First-principles data

ZnCu2 in I4/mmm, #139, +1% equibiaxial strain in (001) by DFT-PBE → average DOS within approximately ±0.2 eV of the Fermi level 0.303 states/eV per atom, Fermi-surface average of v_F 11.17 10⁵ m/s, mean in-plane stress (negative in compression) 0.158 GPa
La2PdCuSb4 in P-4m2 by DFT-PBEsol → average DOS within approximately ±0.2 eV of the Fermi level 0.438 states/eV per atom
Au2In in P6_3/mmc, #194 by DFT (LDA) → average DOS within approximately ±0.2 eV of the Fermi level 0.289 states/eV per atom
PbSi4CGe4 in R3m, #160, under 6 GPa pressure by GFN1-xTB (tight binding) → average DOS within approximately ±0.2 eV of the Fermi level 0.305 states/eV per atom